Within LAK on r2SCAN geometries, an O atom (bonded to 1 In, 1 Ga and 1 Zn; 3.28 Å from the defect) at an O vacancy holding one H (charge +1; as H on metal; the missing O was bonded to 3 In and 1 Ga; nearest metals Ga at 1.9 Å, In at 2.3 Å, In at 2.4 Å, In at 2.5 Å and In at 3.0 Å) in a-InGaZnO<sub>4</sub> at a low density of 5.53 g/cm³ (remark: such values missed their lab check; a learned potential made the glass) is found to have an electric quadrupole coupling constant C_Q of the O-17 nucleus of 3.79 MHz.